Simulation summary

- reaction AlFI₃* → AlFI₂* + I* on Al-terminated D023-ZrAl₃(110): harmonic transition-state theory on RPBE//rev-vdW-DF2 log10(kf/s⁻¹) at 200 °C 7.2, log10(kf/s⁻¹) at 300 °C 8.1, log10(kf/s⁻¹) at 400 °C 8.8, log10(k_rev/s⁻¹) at 300 °C, per site at unit coverages -1.1
- fluorinated (111) surface of bixbyite Y₂O₃ with 3.1 bridging F atoms per nm², following adsorption of 4.1 HF per nm², removal of one surface atom as H2O(g), cell area 1.94 nm²: r²SCAN+rVV10 (remark: not checked against measurements; a rebuilt layer, which a real surface needn't reach; an upper bound) ΔE_removal at the most favorable site found, with any ligands drawn from the surface 1.51 eV
- first intermediate in the aqueous cleavage of the Si-N bond of Si(NH2)2(OH)-N(SiH3)2 (a cluster model of silicon nitride) by HF with HCl, 3 further explicit waters, etchant at 1 mol/L, its parts already together, associative path; at this point: adduct: B3LYP-D4/C-PCM length of the Si–N bond to the leaving group 1.757 Å, new Si–F bond length 1.710 Å, angle θ between the newly formed bond and the bond to the leaving group (LG) 96 deg
- monoclinic ZrO₂, Si-Ta pair (Si_Zr–Ta_Zr), charge +1, C1 symmetry, local vibrational mode: the highest of 2, mainly a stretch of O-Si: DFT-r2SCAN normalized kinetic energy distribution (KED) weight in the mode for a neighboring O atom 1.64 Å away from the defect's Si 0.71, KE(defect Si)/KE(mode) 0.20, normalized kinetic energy distribution (KED) weight in the mode for a neighboring O atom 1.71 Å away from the defect's Si 0.04
- bare a-Al₂O₃, one impact of a neutral 25 eV Ar atom, incidence: normal, impact parameters: 0.79 Å (O, 0.6 Å deep) and 0.88 Å (Al, 1.2 Å deep), slab temperature: 0 K, depth origin: topmost host atom, positive downward: r²SCAN molecular dynamics (remark: one trajectory, not a mean; a learned potential made the glass) projectile depth after 56.5 fs -0.09 Å, projectile depth after 78 fs -0.39 Å, projectile depth after 99.2 fs -0.74 Å, projectile depth after 122.4 fs -1.14 Å, projectile depth after 143.9 fs -1.52 Å, projectile depth after 167 fs -1.93 Å
- gas-phase dissociative ionization e⁻ + Nb(NMe2) → Nb + NMe2⁺ (rearranged) + 2 e⁻: CCSD(T)//ωB97X-D3(BJ) (remark: not checked against measurements) thermochemical threshold at 0 K 9.30 eV
- monoclinic HfO₂ [P2₁/c], C-Y pair (C_O–Y_Hf), charge 0, spin 1/2, on the O site with 3 Hf at a mean 2.08 Å, about C1 symmetry, nucleus: Hf with 6 O at 2.07 to 2.27 Å and 1 C at 2.23 Å, 2.23 Å from the atom with the most spin: DD-PBE0 on HSE06 geometries Voronoi atomic spin population ρ 0.013 electrons
- amorphous In-Zn-O with In:Zn = 1:5, O atom (bonded to 4 Zn; 2.97 Å from the defect) at an O vacancy holding one H (charge +1; as H on metal; the missing O was bonded to 4 Zn; nearest metals Zn at 1.9 Å, Zn at 2.0 Å, Zn at 2.1 Å, Zn at 3.1 Å and Zn at 3.1 Å): DFT-r2SCAN (remark: such values missed their lab check; a learned potential made the glass; the sign means little, as η is near 1) ¹⁷O quadrupole coupling C_Q (eQV_zz/h) 2.33 MHz, quadrupolar asymmetry 0.98